{"formula": "lanthanum vanadium silicide (La₂V₂Si₃)", "sg": "C2/m, no. 12", "xc": "DFT-r2SCAN", "crystal density [g/cm³]": 4.843, "mean nearest-neighbour distance [angstrom]": 2.600, "a-axis lattice constant [angstrom]": 10.42, "cell length b [angstrom]": 4.324, "length of lattice vector c [angstrom]": 7.774, "β (conventional cell) [°]": 114.8}
{"formula": "WSnPt2S8", "sg": "C2/m", "xc": "DFT-r2SCAN", "formation energy from the elements [eV atom⁻¹]": -0.4}
{"formula": "intermetallic NiCuAl₂", "sg": "P4/mmm, no. 123", "xc": "TM", "mean atomic volume [Å³ per atom]": 12}
{"formula": "HfPt3Zn2", "sg": "P4/mmm", "case": "on the lattice of VPt3Zn2", "xc": "DFT-r2SCAN", "DOS within ~0.2 eV of EF [states/eV per atom]": 0.361}
{"formula": "intermetallic Ag₃Sn", "sg": "P6₃/mmc, no. 194", "case": "(101̄0) plane strained biaxially by +1.6%", "xc": "DFT-r2SCAN", "length of lattice vector c [angstrom]": 4.861, "crystal density [g/cm³]": 9.612, "mean nearest-neighbour distance [angstrom]": 2.949, "min. Sn–1NN distance [angstrom]": 2.987, "d_max from Sn to its first coordination shell [angstrom]": 3.067, "relative change in the (101̄0) interplanar spacing [%]": -1.943, "experiment": "unstrained Ag3Sn (Cu3Ti type (oP8), Pmmn): density = 9.93 g/cm³"}
{"formula": "AlGa2", "sg": "I4/mmm", "case": "on the lattice of InGa2", "xc": "r2SCAN+SOC", "DOS within ~0.2 eV of EF [states/eV per atom]": 0.398}
{"formula": "gold zinc cadmium oxide (Au₄ZnCdO₈)", "sg": "F4̄3m, no. 216", "xc": "DFT-PBEsol", "remark": "doubtful: the cells may be in different spin or electronic states, so their differences needn't come from the stated change", "R(589 nm) [%]": 27.54, "refractive index at a wavelength of 589 nm": 2.820, "imaginary part of the refractive index at 589 nm": 0.988, "refractive index at a wavelength of 193 nm": 1.283, "imaginary part of the refractive index at 193 nm": 0.973}
{"formula": "hafnium tin vanadium telluride (Hf₂SnV₂Te₁₀)", "sg": "P3̄m1, no. 164", "xc": "PET-OMat-S (machine-learned potential)", "remark": "doubtful: it includes the strain energy of another functional's geometry", "formation energy from the elements [eV atom⁻¹]": -0.4}